Q: What does hybrid DFT (HSE06) give for a C-on-P substitution (site 1 of 2) in monoclinic Ga5P2AsSb2 (C2, no. 5) (1 out of 6)?
A: The computed largest energy gap near the Fermi level is 0.605 eV and the computed E_LUMO − E_HOMO is 0.000 eV.

Task: estimate the HSE06+D3(BJ) result for triclinic Nb3Te2Se4 (P1, no. 1).
Answer: density of states within about 0.4 eV of the Fermi energy 0.606 states/eV per atom and alloy formation enthalpy from the R3m parent compounds NbSe2 and NbTe2 11.90 meV/atom

Task: estimate the hybrid DFT (HSE06) result for the tetragonal MnCo2Ga3(110) surface (P4/mmm, no. 123) (d_slab = 5.9 Å) (remark: doubtful).
Answer: vacuum work function 4.4 eV

Q: What does r2SCAN+rVV10 give for a neutral Pt-on-Ga antisite defect in trigonal Sr3PtGa3Ge2 (P31m, no. 157) (27-atom simulation cell, with respect to the elemental phases)?
A: The formation enthalpy is -0.2 eV.

Q: What does DFT (PBEsol) give for the orthorhombic La2PtCuGe4(010) surface (Amm2, no. 38) (d_slab = 4.3 Å)?
A: The surface formation energy is 1.2 J/m².

Q: What does DFT (LDA) give for a 2D sheet of Mg2Ga2S2Se3?
A: The E_vac − E_CBM is 4.4 eV.

Task: estimate the r2SCAN+rVV10 result for the (11-20) surface of CoPtNiSi3 (R3m) (7.4 Å film) (remark: doubtful: the cells may differ in a second way, such as a distortion that only some of them made, so their differences needn't come from the stated change).
Answer: density of states within about 0.2 eV of the Fermi energy 0.502 states/eV per atom

Q: What does DFT (r2SCAN) give for a neutral Sc-on-Pd antisite defect (next to 3 In and 6 Sc) in hexagonal Sc3Pd2In4 (P-6, no. 174) (27-atom simulation cell, with respect to the elemental phases)?
A: The formation enthalpy is 3.0 eV.

Q: What does DFT (r2SCAN) give for trigonal MgYRh (P31m, no. 157)?
A: The a is 7.289 Å and the unit-cell parameter c is 4.024 Å.

Task: estimate the DFT (r2SCAN) result for the orthorhombic V2MoB4(100) surface (Immm, no. 71) (d_slab = 6.0 Å).
Answer: computed electronic band gap 0.0 eV

Q: What does OFR2 give for In3Ga2N5 (I-4m2)?
A: The computed E_LUMO − E_HOMO is 0.063 eV.

Q: What does DFT (r2SCAN) give for the orthorhombic VSnS4(110) surface (Imma, no. 74) (d_slab = 7.4 Å)?
A: The density of states within about 0.2 eV of the Fermi energy is 0.212 states/eV per atom and the maximum local spin moment is 1.590 μB.

Q: What does DFT (LDA) give for a Fe-on-Pt substitution (site 2 of 2) in tetragonal Co4Pt3Pd (P4/mmm, no. 123) (16.7% Fe doping)?
A: The density of states within about 0.4 eV of the Fermi energy is 1.252 states/eV per atom, the degree of spin polarisation around EF is -57.27 %, the total spin magnetic moment of the cell is 19.36 μB and the maximum local spin moment is 2.748 μB.

Q: What does r2SCAN+SOC give for a neutral Nb-site vacancy (site 3 of 3) in trigonal TaNbCN (P3m1, no. 156) (cell size N_atoms = 48)?
A: The density of states within about 0.4 eV of the Fermi energy is 0.336 states/eV per atom.

Task: estimate the DFT (PBEsol) result for Te substituting for Ta in ferroelectric LiTaO3 (R3c) (25% Te) (remark: doubtful).
Answer: total spin magnetic moment of the cell 0.321 μB and maximum local spin moment 0.050 μB

Task: estimate the RS-DDH result for a neutral Li-site vacancy (site 2 of 2) in monoclinic Li3AlGa2O6 (C2/m, no. 12) (cell size N_atoms = 36) (remark: doubtful: the moment doesn't fit the electron count, so bands are partly filled on this k-mesh).
Answer: computed largest energy gap near the Fermi level 6.241 eV, computed E_LUMO − E_HOMO 0.000 eV, total spin magnetic moment of the cell 0.500 μB and maximum local spin moment 0.049 μB

Q: What does MGGAC give for the orthorhombic Y2IrNi(010) surface (Amm2, no. 38) (d_slab = 7.7 Å)?
A: The computed electronic band gap is 0.0 eV.

Task: estimate the HISS result for the orthorhombic Ba2SnBi2(100) surface (Cmc21, no. 36) (d_slab = 7.0 Å).
Answer: computed electronic band gap 0.4 eV

Task: estimate the BEEF-vdW result for monoclinic Ga4AlBAs4Sb2 (Cm, no. 8).
Answer: enthalpy of formation -0.2 eV/atom

Q: What does PBEsol+D3(BJ) give for a neutral P vacancy in In4PAsSb2 (P-4m2) (32-atom cell)?
A: The computed E_LUMO − E_HOMO is 0.000 eV.

Task: estimate the vdW-DF-C09 result for the orthorhombic LaIrAl2(001) surface (Cmcm, no. 63) (d_slab = 11.0 Å) (remark: doubtful: it includes the strain energy of another functional's geometry).
Answer: surface formation energy 1.7 J/m²

Task: estimate the r2SCAN+rVV10 result for CaFeO3 (Pnma).
Answer: volume 10 Å3/atom

Task: estimate the DFT (r2SCAN) result for tetragonal Pd2Ni2GeSi (P4mm, no. 99).
Answer: a 3.568 Å and unit-cell parameter c 6.141 Å

Q: What does PBEsol+SOC give for tetragonal NpCu2Ge2 (I4/mmm, no. 139)?
A: The density of states within about 0.2 eV of the Fermi energy is 1.173 states/eV per atom, the maximum local spin moment is 3.272 μB and the largest absolute orbital contribution to an atom's magnetic moment is 3.360 μB.
As measured, it has an ordered moment of 1.2 μB (ThCr2Si2 type, for Np).

Task: estimate the hybrid DFT (HSE06) result for orthorhombic ordered Sc0.25Al0.75N (Amm2, no. 38).
Answer: a 3.171 Å, lattice constant b 6.383 Å and unit-cell parameter c 9.005 Å

Task: estimate the BLYP result for the orthorhombic Fe2Ni(100) surface (Pnma, no. 62) (d_slab = 10.0 Å) (remark: doubtful: it includes the strain energy of another functional's geometry).
Answer: surface formation energy 1.9 J/m²

Task: estimate the DFT (r2SCAN) result for a Bi-on-S substitution in tetragonal CuIn3P2S2 (P-4m2, no. 115) (1 out of 8) (remark: doubtful).
Answer: total spin magnetic moment of the cell 0.333 μB and maximum local spin moment 0.068 μB

Task: estimate the r2SCAN+rVV10 result for As substituting for V (5-fold site) in V2O5 (P-1) (1 in 8) (remark: doubtful: it includes the strain energy of another functional's geometry).
Answer: substitution energy 5.2 eV

Task: estimate the DFT (r2SCAN) result for a neutral Te-site vacancy (site 2 of 4) in monoclinic Ge3Sb2Se2Te4 (Cm, no. 8) (33-atom simulation cell, with respect to the elemental phases) (remark: doubtful: it includes the strain energy of another functional's geometry).
Answer: formation enthalpy 1.3 eV

Q: What does PET-OMat-S+D3(BJ) (machine-learned potential) give for rhombohedral GaAl2B2As5 (R3m, no. 160)?
A: The volume is 19 Å3/atom.

Q: What does MS1 give for a Cd-on-Al substitution in rhombohedral TaIrCoAl (R3m, no. 160) (1 out of 8) (remark: doubtful: it includes the strain energy of another functional's geometry)?
A: The substitution energy is 2.4 eV.

Task: estimate the DFT (PBEsol) result for the rhombohedral ScInTe2(10-10) surface (R-3m, no. 166) (d_slab = 10.8 Å).
Answer: mean NN distance 2.871 Å, extent of the slab's atomic coordinates along the surface normal 9.932 Å and minimum atomic pair distance r_min 2.653 Å